DFT results

crystal	case	theory	remark	C_Q (e²qQ/h) of ⁷¹Ga [MHz]
a-InGaZnO<sub>4</sub>	Ga atom (bonded to 5 O; 3.62 Å from the defect) at an O vacancy (charge +2; the missing O was bonded to 2 In, 1 Ga and 1 Zn; nearest metals In at 2.3 Å, Zn at 2.4 Å, In at 2.5 Å, Ga at 2.8 Å and Zn at 3.3 Å)	HSE06 on r²SCAN geometries	such values missed their lab check; a learned potential made the glass	-19.8